Calculated properties

formula & symmetry & system & lab value & theory & remark & result \\
\hline
C$_{2}$SiN$_{4}$ & #9 & - & - & DFT (PBE) & doubtful: the k-points may have missed a band edge, or a crossing of bands & mean electron effective mass 1.33 electron masses \\
Mg2Cd2HgTe5 & P3m1 & - & - & PET-OMat-S (machine-learned potential) & - & bulk modulus 33 GPa \\
ordered AlP$_{0.5}$As$_{0.5}$ & #160 & biaxially strained by -1.2% in the (0001) plane & - & GW (G0W0 from PBE) & - & computed band gap 1.97 eV \\
Sb$_{2}$Te$_{3}$ & - & two-dimensional crystal, biaxial in-plane strain ε = +1% & - & revPBE+D3(BJ) & - & energy relative to the unstrained cell 1.747 meV/atom; mean in-plane stress, positive in tension 0.907 N/m \\
MgO & #166 & - & MgO (Fm-3m): formation enthalpy = -597.98 kJ/mol (298 K) & r2SCAN meta-GGA & doubtful: it includes the strain energy of another functional's geometry & formation energy -2.97 eV per atom \\
ordered Mg$_{0.75}$Zn$_{0.25}$Se & #166 & at 6 gigapascals & - & DFT (PBEsol) & - & computed smallest direct gap 1.349 eV \\
ordered Cd$_{0.75}$Zn$_{0.25}$S & #215 & at 6 gigapascals & - & DFT (PBEsol) & - & mean electronic relative permittivity 6.356 \\
GeHf2N4 & P21/m & - & - & RPBE & doubtful & hole mass (harmonic mean over directions) 1.384 m_e \\
Ba$_{2}$ScTaO$_{6}$ & #123 & biaxially strained by -2.4% in the (001) plane & - & DFT (PBE) & doubtful & mean electronic relative permittivity 5.058; long-wavelength refractive index (mean over directions) 2.249 \\
ScIn$_{2}$GaO$_{6}$ & #146 & - & - & WC & - & mean electron effective mass 0.26 electron masses \\
ordered In$_{0.5}$Ga$_{0.5}$S & - & two-dimensional crystal, cell parameters taken from InGaSe$_{2}$ & - & PW91 & - & electron affinity 5.10 eV \\
Ti$_{3}$Sn & #63 & uniaxial strain ∥ [010]: +1% & - & PET-OMat-S (machine-learned potential) & - & energy relative to the unstrained cell 0.507 meV/atom; uniaxial stress, positive in tension 0.921 GPa \\